With harmonic transition-state theory on RPBE//rev-vdW-DF2, we obtain for the reaction Ru(EtCp)2* → Ru(EtCp)* + (EtCp)* on Ru(0001) precovered with 7.5 O per nm² (1.59 nm² of surface per periodic cell) (remark: DFT didn't follow the whole path; may be too fast, as any rise to the separated fragments isn't counted) a decadic logarithm of the reactive sticking coefficient at 300 °C in the absence of blocking by the layer of -26.9.
Calculations on the Mo₂N(001) slab (β phase, Mo/N termination) with MoO(OH)N adsorbed with rev-vdW-DF2 (remark: this method missed its lab check) yield a formation energy ΔEf with respect to solid molybdenum and gaseous NH₃, H₂O and H₂ of -2.08 eV.